First-principles data

Calculations on the initial uptake of (1-ethyl-1,4-cyclohexadiene)(ethylbenzene)ruthenium after the inhibitor bis(dimethylamino)dimethylsilane (100 Pa; a full layer wherever it stays) on bare TiN(100) surface relative to an amorphous Si₃N₄ surface with NH₂ and NH densities of 4.3 and 4.3 nm⁻² (precursor at 10 Pa) with transition-state theory on optB88-vdW//r²SCAN+rVV10 (no better than guessing on published processes) (remark: r2SCAN+rVV10 missed its lab check on sticking probabilities; first steps on ideal surfaces, not a film's selectivity; one patch of a glass that a learned potential made; the limits are for a further step that takes 1 s or no time; the slab has a lower form; this approach missed its lab check on selectivity; uptake on Si3N4 is rough; uptake on TiN(100) is rough) yield a log₁₀ of uptake rate on TiN(100) over Si₃N₄ (lower limit, 150 °C) of -14.2, a log₁₀ of uptake rate on TiN(100) over Si₃N₄ (lower limit, 250 °C) of -11.2, a log₁₀ of uptake rate on TiN(100) over Si₃N₄ (lower limit, 350 °C) of 4.4, an upper limit of log10 of the uptake rate on TiN(100) over that on Si₃N₄ at 150 °C of -7.6, an upper limit of log10 of the uptake rate on TiN(100) over that on Si₃N₄ at 250 °C of -7.4 and an upper limit of log10 of the uptake rate on TiN(100) over that on Si₃N₄ at 350 °C of 6.5.